{"formula": "Ta3CrTe3Se5", "case": "sheet", "xc": "r2SCAN", "remark": "doubtful", "electron work function [eV]": 4.85}
{"formula": "IrPtSi2", "sg": "Pmn21", "xc": "r2SCAN", "E_form [eV/atom]": -0.78}
{"formula": "HfPtBi(110) slab", "sg": "I4mm", "case": "slab thickness = 4.8 Å", "xc": "r2SCAN", "remark": "doubtful: it includes the strain energy of another functional's geometry", "surface energy σ [J/m2]": 1.06}
{"formula": "CaPd2As2", "sg": "I4/mmm", "xc": "PBEsol", "volume per atom [Å3/atom]": 18.6}
{"formula": "Pb3ZrTi2O9", "sg": "Cmm2", "case": "neutral Zr on the Ti site (Zr_Ti), 30-atom supercell, referenced to the pure elements", "xc": "MACE-MPA-0+D3(BJ) (machine-learned potential)", "E_form [eV]": -0.40}
{"formula": "Si2CGe", "sg": "R3m", "xc": "r2SCAN", "a [Å]": 3.454, "c [Å]": 17.65}
{"formula": "WMoC2(100) slab", "sg": "Imm2", "case": "slab thickness = 7.3 Å", "xc": "PBE", "average nearest-neighbor distance [Å]": 2.120, "slab thickness d between the centres of the outermost atoms [Å]": 5.655, "shortest interatomic distance [Å]": 2.037}
{"formula": "Au5Sb", "sg": "R32", "xc": "PBEsol", "remark": "doubtful", "electronic density of states near the Fermi level (within about 0.4 eV) [states/eV per atom]": 0.291}